* CdHg₂S₃ (#44): PBEsol lowest optical phonon at the zone centre (negative if imaginary) 26.79 cm⁻¹
* SnSe2 (R3m): rVV10 (remark: doubtful: it relaxed to a cell whose proportions differ from the given one's by over 8%) lowest optical phonon at the zone centre (negative if imaginary) 51.32 cm⁻¹
* ScAlO₃ (#11), (100) in-plane biaxial strain of +3%: r2SCAN lowest optical phonon at the zone centre (negative if imaginary) 127.2 cm⁻¹, mean electronic relative permittivity 3.342, long-wavelength refractive index (mean over directions) 1.828
* TaW₅ (#65), at a pressure of 6 GPa: r2SCAN lowest optical phonon at the zone centre (negative if imaginary) 155.2 cm⁻¹
* VCo2Zn (Fm-3m): r2SCAN lowest optical phonon at the zone centre (negative if imaginary) 226.6 cm⁻¹
* CsPdCl₃ (#12): SevenNet-0 (machine-learned potential) (remark: doubtful: it relaxed to a cell whose proportions differ from the given one's by over 8%) lowest optical phonon at the zone centre (negative if imaginary) 16.50 cm⁻¹
* TaCu₃ (#225): MACE-MPA-0 (machine-learned potential) lowest optical phonon at the zone centre (negative if imaginary) 139.4 cm⁻¹
* SrMgTaPt₂ (#119): PBEsol lowest optical phonon at the zone centre (negative if imaginary) 98.06 cm⁻¹, resistivity from phonons at 300 K (in the basal plane) 130.6 μΩ cm, resistivity from phonons at 300 K (along c) 175.0 μΩ cm, electron-phonon coupling constant λ 0.982, electrons' mean free path at 300 K 1.760 nm
* Ca₂IrZn₆ (#164): PBEsol lowest optical phonon at the zone centre (negative if imaginary) 89.76 cm⁻¹, resistivity from phonons at 300 K (in the basal plane) 20.24 μΩ cm, resistivity from phonons at 300 K (along c) 17.20 μΩ cm, electron-phonon coupling constant λ 0.357, electrons' mean free path at 300 K 8.556 nm
* δ-AuSn, (0001) in-plane biaxial strain of -2.4%: HSE06 lowest optical phonon at the zone centre (negative if imaginary) 61.15 cm⁻¹
* ZnAl₄Sb₄S (#160): PBEsol lowest optical phonon at the zone centre (negative if imaginary) 36.84 cm⁻¹
* Ag₂ZnPbSe₄ (#121), at a pressure of 3 GPa: r2SCAN lowest optical phonon at the zone centre (negative if imaginary) 22.32 cm⁻¹
* Pt₃GeSi₂ (#21): HSE06 (remark: doubtful) lowest optical phonon at the zone centre (negative if imaginary) 58.08 cm⁻¹
* TiSi₃C₄ (#38), (001) in-plane biaxial strain of -2%: PBEsol lowest optical phonon at the zone centre (negative if imaginary) 171.8 cm⁻¹, mean lattice thermal conductivity at 300 K 122.7 W/(m K), mean lattice thermal conductivity at 300 K with a single isotope of each element 135.8 W/(m K)
* Sr₂PdSn₃ (#8): PBEsol lowest optical phonon at the zone centre (negative if imaginary) 66.99 cm⁻¹, electron-phonon coupling constant λ 0.300, electrons' mean free path at 300 K 7.786 nm
* KSc₂NbO₆ (#146): r2SCAN lowest optical phonon at the zone centre (negative if imaginary) 128.2 cm⁻¹, mean electronic relative permittivity 4.234, long-wavelength refractive index (mean over directions) 2.058, birefringence (extraordinary less ordinary index) -0.061